DFT results

According to r²SCAN+D3(BJ)-ATM, trigonal TiVSiC3 (P3m1) (at 6 GPa) has an average volume per atom of 11.2 Å3/atom.
At the GGA-PBEsol level, wurtzite MgSe (P63mc) (+1.2% biaxial strain in the (11-20) plane) shows an average volume per atom of 26.4 Å3/atom.
At the PET-OMat-S (machine-learned potential) level, LaMgNi2Ga2 (C2/m) shows an average volume per atom of 18.3 Å3/atom.
According to r²SCAN+rVV10, trigonal BS (P-3m1) has an average volume per atom of 13.9 Å3/atom.